compound; symmetry; case; method; remark; result
the reaction RhF6* + H* → RhF5* + HF* on Si-terminated MnP-type RhSi(011) (axes b < a < c); -; -; harmonic transition-state theory on rev-vdW-DF2; "this method missed its lab check on barriers; only an estimate, as no saddle converged; further bonds break past the saddle"; "log10 k_fwd (s⁻¹ per site, unit coverages) at 200 °C 1.0; log10 k_fwd (s⁻¹ per site, unit coverages) at 300 °C 3.2; log10 k_fwd (s⁻¹ per site, unit coverages) at 400 °C 4.7; base-10 logarithm of the per-site reverse rate constant in s⁻¹ at 300 °C and unit coverages -8.2"
3C-SiC; F-43m; Cu on C's site; HSE06; -; "minimum Cu–Si interatomic distance in charge state 0 2.13 angstrom; copper displacement from the lattice site in the 0 charge state 0.01 angstrom"
slab of GaN(10-10) with one OH adsorbed at each top-layer Ga site and one H at each top-layer N site; -; etch step *NH + HBr(g) → Br (held as an anion, near the surface but with no covalent bond to it) + *NH-H (HBr splitting its H-Br bond), simulation box with 0.99 nm² in-plane area; HSE06-D3(BJ)//r²SCAN+rVV10; "not checked against measurements; other bonds change too"; energy of the product state with respect to the non-interacting reactants -1.19 eV
gaseous ZnMe(OPh); -; -; PBE0-D3(BJ); -; "total dipole moment 2.47 D; HOMO eigenvalue -6.05 eV; theoretical HOMO–LUMO gap 5.40 eV; zero-point vibrational energy 341.6 kJ mol⁻¹; standard entropy S° at 298 K 409 J/(mol K); strongest infrared absorption peak, harmonic wavenumber 1331 cm^-1"
the gas-phase oxidative addition Ir(acac)(CO)2 + CH3OH → IrH(CH3O)(acac)(CO)2; -; acac: acetylacetonate; r²SCAN-D4//ωB97X-D3(BJ); the same calculation in ωB97M-V missed its lab check on activation energies; ΔH‡(298 K) relative to separated reactants on the singlet surface 142.0 kJ mol⁻¹
single Ru adatom on Cu(111) with Sn in a quarter of its top layer; -; -; r²SCAN+rVV10; "functionals disagree on its spin; the added element's arrangement is assumed"; energy change upon incorporation by exchange with a surface atom -0.920 eV
a free-standing (100) film of 6 cation layers cut from polar orthorhombic (Pca21) HfO2; -; polar axis c, 1×2 cell, bare, doped with 2 Al for Hf and 1 O vacancy per 51 Å² cell, dopants in the middle layers; LDA on r²SCAN+rVV10 geometries; "not checked against measurements; the doped film is only metastable"; "energy of solution with corundum consumed and monoclinic HfO2 released 1.317 eV per Al; magnitude of the change in the vacuum-level step ΔE_vac due to doping 0.31 eV"
amorphous InGaZnO_x (In/Ga/Zn molar ratio 1/3/6); -; "Zn atom (neighbours O at 1.88, 1.90, 1.96 and 2.11 Å; nearest metal Zn at 2.89 Å; 4.42 Å from the defect) at interstitial H (charge 0; as H on metal; nearest metals Zn at 1.7 Å, Zn at 1.7 Å, Zn at 2.8 Å, Zn at 3.0 Å and Zn at 3.1 Å)"; LAK on r²SCAN geometries; "a learned potential made the glass; the structure isn't a minimum in HSE06; the isotropic part lacks core polarization; this form is never the stable one in HSE06"; "zinc-67 isotropic hyperfine constant -27.7 MHz; principal value of A(⁶⁷Zn) with the smallest magnitude -17.2 MHz; principal value of A(⁶⁷Zn) with the second-largest magnitude -27.1 MHz; largest-magnitude ⁶⁷Zn A-tensor principal component -38.8 MHz"
amorphous InGaZnO_x (In/Ga/Zn molar ratio 1/1/4); -; "Zn atom (bonded to 4 O; 3.81 Å from the defect) at an O vacancy holding two H (charge 0; as two H on metals; the missing O was bonded to 1 Ga and 2 Zn; nearest metals Zn at 1.8 Å, Zn at 1.9 Å, Ga at 2.4 Å, Zn at 3.3 Å and Ga at 3.3 Å)"; HSE06 on r²SCAN geometries; "such values missed their lab check; a learned potential made the glass"; ⁶⁷Zn quadrupole coupling C_Q (eQV_zz/h) 15.2 MHz
fourth transition state in the aqueous cleavage of the Si-N bond of Si(NH2)2F-N(SiH3)2 (a cluster model of silicon nitride) by water; -; "3 further explicit waters, in pure water, associative path; at this point: Si-O forms and H transfer"; ωB97M-V/SMD//B3LYP-D4; -; "WBI of the Si–N bond to the leaving group 0.69; net atomic charge of the silicon centre from intrinsic atomic orbitals 1.83 e; leaving-nitrogen IAO charge -1.34 e; WBI(Si–O, forming) 0.08"
gaseous NbCl2; -; name: niobium dichloride; B2GP-PLYP-D3(BJ)//ωB97X-D3(BJ); the doublet is spin-contaminated, so the true gap may differ much; electronic energy of the doublet relative to the quartet 0.56 eV
clean (100)-oriented MgO surface; -; "Si atom (in H9NSi3; bonded to 4 H and N, and to O of the surface) of reacted trisilylamine (rearranged), areal coverage of 0.71 per square nanometer"; PBEsol ΔSCF on r²SCAN+rVV10 geometries; "its lab check passed, but had no case like this; other products may be lower"; Si 2p3/2 core-electron binding energy (CEBE) from the adsorbate-free substrate's vacuum level on a scale anchored to one measured line 104.46 eV